Simulation summary

Si [Fd-3m], ordered alloy with Se on 1 of 16 Si sites, neutral Si15Se cell of symmetry R3m, in shear on (111) along [11-2], other stresses relaxed
functional: DFT-r2SCAN
remark: the cell distorts with no load, and only one orientation of that was followed; a metastable form, as the cell has a lower one with no load
E$_{strain}$ at shear strain γ = 11.8%: 33.0 meV per atom

amorphous oxide of In and Zn in the atomic ratio 2:1, In atom (bonded to 5 O; to 6 O without the defect; 3.66 Å from the defect) at an O vacancy (charge 0; the missing O was bonded to 3 In and 1 Zn; nearest metals In at 1.6 Å, Zn at 1.8 Å, In at 2.0 Å, In at 2.9 Å and In at 3.7 Å)
functional: DFT-r2SCAN
remark: not checked against measurements; a learned potential made the glass; includes a lasting rearrangement of the glass; with the core hole its sign may differ
In 1s binding energy shift in the initial-state approximation, relative to the In mean in the pristine film: 0.10 eV
initial-state contribution to the In 1s binding energy shift, referenced to the same atom with no defect present: -0.08 eV

bilayer of GaSe-type Ga2SSe (Se-Ga-Ga-S from the bottom) on SnS2 with its upper layer shifted 1/6 of the cell's long diagonal from AbC CaaC stacking, stacking written bottom first, anion sites capitalized, strained to a common cell, AbC AbbA stacking sits at 1/3
functional: r2SCAN+rVV10
remark: not checked against measurements
energy relative to AbC AbbA stacking: 41.83 meV per unit cell
vdW gap d$_{vdW}$ (atomic plane to atomic plane): 3.576 Å
electrostatic potential step Δφ across the slab (vacuum above minus below): -197.5 mV

Al$_{3}$Hf [I4/mmm], D0₂₂ phase
functional: RPBE on rescaled r2SCAN geometries
remark: not checked against measurements
bulk ballistic conductance per unit area along [001] at 300 K: 0.463 ×10¹⁵ S/m²